Simulation summary

Within DD-PBE0 on HSE06 geometries, Ca on Zr's site next to N on O's site in monoclinic ZrO2 (P21/c) (charge +2, spin 1/2, on the O site with 3 Zr at a mean 2.09 Å, about C1 symmetry, nucleus: Zr with 7 O at 2.04 to 2.32 Å, 3.12 Å from the atom with the most spin) (remark: the isotropic part lacks core polarization) is found to have an axial hyperfine parameter b of ⁹¹Zr (defined by A∥ = a + 2b) of -2.27 MHz.